Calculated properties

At the r2SCAN level, orthorhombic Ca₂NiRhSn₄ (space group No. 38) shows a lightness in the CIE L*a*b* color space of 74, a CIELAB red-green coordinate a* of 1, a CIELAB yellow-blue coordinate b* of 0.00 and a CIELAB chroma C* of 1.